DFT results

[PBEsol] Mo3Se2S4, sheet (remark: doubtful: it includes the strain energy of another functional's geometry): formation energy = -0.88 eV per atom
[PET-OMat-S (machine-learned potential)] trigonal ordered TiSSe0.75Te0.25 in P3m1 (remark: doubtful: it includes the strain energy of another functional's geometry): formation energy = -0.98 eV per atom